Formula	Symmetry	Case	Functional	Remark	Result	lab value
GeSi2	P2_1/m	-	DFT (PBEsol)	-	lattice constant a 5.490 Å; b lattice parameter 3.897 Å; c 11.69 Å	-
La2Ni2O5	C2/c	-	r2SCAN meta-GGA	-	lattice constant a 7.824 Å; b lattice parameter 7.762 Å; c 7.490 Å	-
φ-AgIn2	I4/mcm	-	r2SCAN meta-GGA	doubtful: the k-mesh, or the interpolation on it, may be too coarse	lattice constant a 6.852 Å; c 5.735 Å	a = 6.869, c = 5.604 Å (tetragonal)
Ag2CuNiO4	P2/m	Mg atom occupying a Ni lattice site, 1 of 4 replaced	DFT (PBEsol)	-	lattice constant a 5.141 Å; b lattice parameter 2.924 Å; c 6.294 Å; average distance from the dopant site to its 6 nearest neighbors 2.059 Å; change in cell volume per atom 0.262 %	-
CGe3Si4	Pmm2	Sn atom occupying a C lattice site, 1 of 4 replaced	r2SCAN meta-GGA	-	lattice constant a 3.774 Å; b lattice parameter 7.576 Å; c 5.328 Å; average distance from the dopant site to its 4 nearest neighbors 2.550 Å; change in cell volume per atom 5.712 %	-
FrScSe2	P6_3/mmc	Ra atom occupying a Fr lattice site, 1 of 8 replaced	r2SCAN meta-GGA	-	lattice constant a 4.073 Å; c 16.53 Å; average distance from the dopant site to its 6 nearest neighbors 3.450 Å; change in cell volume per atom -1.298 %	-
Fe9Hf2Sc	R-3m	-	r2SCAN meta-GGA	-	lattice constant a 4.955 Å; c 23.83 Å	-
CdZn5S3Se3	Cm	Li substituting for Zn (site 3 of 5), 1 in 15	r2SCAN meta-GGA	-	lattice constant a 14.74 Å; b lattice parameter 3.934 Å; c 9.468 Å; average distance from the dopant site to its 4 nearest neighbors 2.441 Å; change in cell volume per atom -0.183 %	-
BeAg2SiTe4	I-4	-	HSE06 hybrid DFT	-	lattice constant a 6.257 Å; c 11.44 Å; density 5.658 g/cm3; avg. NN distance r_NN 2.545 Å; mean separation ⟨d⟩ between tellurium and its 4 closest neighbors 2.643 Å	-
B2 Mo0.5W0.5	Pm-3m	Pb atom occupying a Mo lattice site, with 6.25% lead	r2SCAN meta-GGA	-	lattice constant a 3.173 Å; average distance from the dopant site to its 8 nearest neighbors 2.843 Å; change in cell volume per atom 1.360 %	-
Al8CoCuRu6	P4/mmm	-	DFT (PBEsol)	-	lattice constant a 4.170 Å; c 11.89 Å	-
CdMgS6Zn4	P3m1	-	HSE06 hybrid DFT	-	lattice constant a 3.913 Å; c 19.27 Å	-
GaV2	Fmmm	-	r2SCAN meta-GGA	-	lattice constant a 4.420 Å; b lattice parameter 4.423 Å; c 8.425 Å; density 6.921 g/cm3; avg. NN distance r_NN 2.569 Å; mean separation ⟨d⟩ between gallium and its 10 closest neighbors 2.681 Å	-
Cl2Rb	I4/mmm	-	DFT (PBEsol)	-	lattice constant a 4.484 Å; c 20.34 Å	-
quadruple perovskite Cr4Cu3LaO12	-	N atom occupying an O lattice site, 1 of 24 replaced	r2SCAN meta-GGA	doubtful	lattice constant a 7.306 Å; average distance from the dopant site to its 3 nearest neighbors 1.892 Å; change in cell volume per atom 0.010 %	-
Ga3Mg	I4/mmm	Li atom occupying a Ga lattice site (site 1 of 2), with 16.7% lithium	r2SCAN meta-GGA	-	lattice constant a 4.087 Å; c 8.336 Å; average distance from the dopant site to its 12 nearest neighbors 2.901 Å; change in cell volume per atom -2.406 %	-